L12-ordered Cu3Ag, (221) slab
functional: r2SCAN+rVV10
surface energy: 1.73 J m⁻²

Mg2HfTiO6 [R-3, rhombohedral]
functional: r2SCAN+U
net spin moment: 0.00 μ_B/atom

Sr2LaN2 [R-3m]
functional: r2SCAN+rVV10
ρ_calc: 4.59 g/cc
decomposition energy ΔE_d (compound minus competing phases): 12 meV per atom
E_coh: 4.60 eV/atom
electronic density of states at the Fermi level N(E_F): 0.17 per eV per atom

Pb8Bi9Te9 [C2/m]
functional: rev-vdW-DF2
V/N: 34.8 Å3/atom